Calculated properties

- gas-phase ion-pair formation e⁻ + MnEt(CO)5 → MnEt(CO)4⁻ (rearranged) + CO⁺ + e⁻: PBE0-D3(BJ)//ωB97X-D3(BJ) (remark: not checked against measurements) thermochemical threshold energy at 0 K 13.44 eV
- gas-phase dissociative ionization e⁻ + TaF4(SMe) → TaF3(SMe)⁺ + F + 2 e⁻: CCSD(T)//ωB97X-D3(BJ) (remark: not checked against measurements) thermochemical threshold energy at 0 K 12.95 eV
- gas-phase ion-pair formation e⁻ + HiPr-fmd → CH3CHNCHNHCH(CH3)2⁺ + CH3⁻ + e⁻, parent molecule: N,N'-diisopropylformamidine: CCSD(T)//ωB97X-D3(BJ) (remark: not checked against measurements) thermochemical threshold energy at 0 K 8.77 eV
- gas-phase dissociative ionization e⁻ + NiH(iPr-amd) → NiH + iPr-amd⁺ (rearranged) + 2 e⁻, iPr-amd: N,N'-diisopropylacetamidinato: PBE0-D3(BJ)//ωB97X-D3(BJ) (remark: not checked against measurements) thermochemical threshold energy at 0 K 8.60 eV
- gas-phase dissociative electron attachment e⁻ + P(NEtMe)2(OH) → P(NEtMe)2 + OH⁻: PBE0-D3(BJ)//ωB97X-D3(BJ) (remark: not checked against measurements) thermochemical threshold energy at 0 K 2.42 eV
- the gas-phase ion-pair formation e⁻ + LaCp2Br → LaCp2⁺ + Br⁻ + e⁻: ωB97M-V//ωB97X-D3(BJ) (remark: not checked against measurements) thermochemical threshold energy at 0 K 6.12 eV
- the gas-phase ion-pair formation e⁻ + La(NCO)3 → La(NCO)2⁺ + NCO⁻ + e⁻: B2GP-PLYP-D3(BJ)//ωB97X-D3(BJ) (remark: not checked against measurements) thermochemical threshold energy at 0 K 7.49 eV
- the gas-phase dissociative ionization e⁻ + ZrF4(NH3) → ZrF4 + NH3⁺ + 2 e⁻: CCSD(T)//ωB97X-D3(BJ) (remark: not checked against measurements) thermochemical threshold energy at 0 K 11.11 eV
- gas-phase dissociative electron attachment e⁻ + Se(NEt2)(OH) → Se(NEt2)⁻ + OH: r2SCAN-D4//ωB97X-D3(BJ) (remark: not checked against measurements) thermochemical threshold energy at 0 K 1.04 eV
- gas-phase dissociative ionization e⁻ + Nb(NtBu)Br → Nb(NtBu)⁺ + Br + 2 e⁻: CCSD(T)//ωB97X-D3(BJ) (remark: not checked against measurements; some of this molecule's thresholds have a large triples correction) thermochemical threshold energy at 0 K 10.60 eV
- gas-phase dissociative electron attachment e⁻ + ScCl2(OiPr) → ScCl2 + OiPr⁻: CCSD(T)//ωB97X-D3(BJ) (remark: not checked against measurements) thermochemical threshold energy at 0 K 3.80 eV
- gas-phase dissociative electron attachment e⁻ + Fe(CO)4(PMe3) → Fe(CO)4⁻ + PMe3: r2SCAN-D4//ωB97X-D3(BJ) (remark: not checked against measurements; the double hybrid and the other functionals disagree) thermochemical threshold energy at 0 K -0.23 eV
- gas-phase EI fragmentation pathway SiCl3(OAc) + e⁻ → [SiCl3]⁺ + OAc + 2e⁻: CCSD(T)//ωB97X-D3(BJ) (remark: not checked against measurements) thermochemical threshold energy at 0 K 12.93 eV
- ligand-cation channel of electron-impact ionization of GaCl2(hmds) vapor, giving rearranged hmds⁺, neutral GaCl2 and 2 e⁻, hmds: bis(trimethylsilyl)amido: r2SCAN-D4//ωB97X-D3(BJ) (remark: not checked against measurements) thermochemical threshold energy at 0 K 9.47 eV
- gas-phase ion-pair formation e⁻ + SeMe(OtBu) → SeMe⁻ + OtBu⁺ (rearranged) + e⁻: ωB97M-V//ωB97X-D3(BJ) (remark: not checked against measurements) thermochemical threshold energy at 0 K 6.43 eV
- gas-phase dissociative ionization e⁻ + Mn(iPr-amd)2 → Mn(iPr-amd) + iPr-amd⁺ (rearranged) + 2 e⁻, iPr-amd: N,N'-diisopropylacetamidinato: r2SCAN-D4//ωB97X-D3(BJ) (remark: not checked against measurements) thermochemical threshold energy at 0 K 9.56 eV
- gas-phase dissociative ionization e⁻ + RhCp(NCMe) → RhCp⁺ + MeCN + 2 e⁻, NCMe: acetonitrile: B2GP-PLYP-D3(BJ)//ωB97X-D3(BJ) (remark: not checked against measurements) thermochemical threshold energy at 0 K 8.34 eV
- gas-phase dissociative ionization e⁻ + W(CO)5(SMe2) → W(CO)4(SMe2)⁺ + CO + 2 e⁻: ωB97M-V//ωB97X-D3(BJ) (remark: not checked against measurements; far from the other functionals) thermochemical threshold energy at 0 K 8.67 eV
- the gas-phase dissociative electron attachment e⁻ + SiMe3(hfac) → SiMe3⁻ + hfac, hfac: hexafluoroacetylacetonato: PBE0-D3(BJ)//ωB97X-D3(BJ) (remark: not checked against measurements) thermochemical threshold energy at 0 K 3.70 eV
- gas-phase dissociative electron attachment e⁻ + GaCl2(iPr-amd) → GaCl(iPr-amd)⁻ + Cl, iPr-amd: N,N'-diisopropylacetamidinato: ωB97M-V//ωB97X-D3(BJ) (remark: not checked against measurements) thermochemical threshold energy at 0 K 2.67 eV
- gas-phase dissociative ionization e⁻ + MgCpPh → MgPh⁺ + Cp + 2 e⁻: B2GP-PLYP-D3(BJ)//ωB97X-D3(BJ) (remark: not checked against measurements) thermochemical threshold energy at 0 K 10.18 eV
- gas-phase dissociative ionization e⁻ + BMe2(acac) → BMe2 + acac⁺ (rearranged) + 2 e⁻, acac: acetylacetonato: r2SCAN-D4//ωB97X-D3(BJ) (remark: not checked against measurements) thermochemical threshold energy at 0 K 13.80 eV
- the gas-phase ion-pair formation e⁻ + Y(OEt)3 → Y(OEt)2⁺ + OEt⁻ + e⁻: ωB97M-V//ωB97X-D3(BJ) (remark: not checked against measurements) thermochemical threshold energy at 0 K 8.51 eV
- gas-phase dissociative electron attachment e⁻ + TeH(OtBu) → TeH + OtBu⁻: r2SCAN-D4//ωB97X-D3(BJ) (remark: not checked against measurements) thermochemical threshold energy at 0 K 0.21 eV